Calculated properties

Within PBE, MgCdZn4O6 (Cm) (-1.6% uniaxial strain along [010]) is found to have a mean electron effective mass of 0.16 m_e.
PbP (P4/mmm) was studied in PBEsol, where its formation energy equals 0.58 eV/atom.
HfTa4NbC6 (P3m1, trigonal) was studied in PBEsol, where its lattice constant a equals 3.160 Å, its lattice constant c equals 15.48 Å, its density equals 13.24 g/cm³, its mean distance to the nearest neighbour equals 2.226 Å, its shortest distance from Hf to its first shell of neighbours equals 2.268 Å and its longest distance from Hf to its first shell of neighbours equals 2.281 Å.
Al4PAs2Sb (Pmm2, orthorhombic) was studied in PET-OMAD-S (machine-learned potential), where its bulk modulus equals 66 GPa.
Ga2NP (P3m1, trigonal) (-3.6% biaxial strain in the (0001) plane) was studied in rSCAN, where its density of states within about 0.2 eV of the Fermi level equals 0.081 states/eV per atom.
HgZnTe2 (R3m, rhombohedral) (+3% biaxial strain in the (0001) plane, other dimensions held) was studied in rev-vdW-DF2, where its energy relative to the unstrained cell equals 15.45 meV/atom and its mean in-plane stress, positive in tension equals 2.364 GPa.
Within PET-OMAD-S (machine-learned potential), HgMgSeTe (P4/mmm, tetragonal) is found to have a formation energy of -0.53 eV/atom.
Ca2ScPO6 (I4/m, tetragonal) was studied in PBEsol, where its density equals 4.032 g/cm³, its mean distance to the nearest neighbour equals 1.893 Å, its lattice constant a equals 5.250 Å, its lattice constant c equals 7.534 Å and its mean distance from the P site to its 6 nearest neighbours equals 1.716 Å.
Within PBE, germanium monosulfide (R3m, rhombohedral) (remark: doubtful) is found to have a lattice constant c of 10.05 Å.
A sheet of TaMoSeTe3 (+0.5% uniaxial strain in its plane, at right angles to a shortest lattice vector) was studied in LDA+SOC (remark: doubtful), where its work function equals 5.17 eV.
Pr2CuS4 (I4/mmm) was studied in SevenNet-0 (machine-learned potential), where its lowest optical phonon at the zone centre (negative if imaginary) equals -82.21 cm⁻¹.
cadmium diarsenide (I4122, tetragonal) (-1% biaxial strain in the (001) plane) was studied in PBEsol+D3(BJ), where its energy relative to the unstrained cell equals 0.974 meV/atom and its mean in-plane stress, positive in tension equals -0.624 GPa.
NaTaSO2 (P4/mmm, tetragonal) (+1% biaxial strain in the (110) plane) was studied in LDA, where its energy relative to the unstrained cell equals 2.299 meV/atom and its mean in-plane stress, positive in tension equals 2.619 GPa.
ZnMnTe2 (C2/m, monoclinic) was studied in LDA, where its density of states within about 0.4 eV of the Fermi level equals 0.403 states/eV per atom and its largest spin moment on one atom equals 4.401 μB.
Within PW91, SnSi7Ge8 (P-4m2, tetragonal) is found to have a mean electron effective mass of 0.31 m_e.
Pt2GeSi (Pmn21) was studied in AM05, where its density of states within about 0.2 eV of the Fermi level equals 0.244 states/eV per atom.